{"compound": "atomic N adsorbed on α-cristobalite SiO2(101) with 4.9 NH2 per nm²", "system": "coverage 0.61 per nm²", "method": "r2SCAN+rVV10", "remark": "not checked against measurements; the surface is metastable, as it has a lower form; at best metastable, as a reacted form is lower in r2SCAN+rVV10", "electronic adsorption energy ΔE_ads, exothermic negative [eV]": -0.32, "adsorption energy relative to ½ N2 [eV]": 4.47}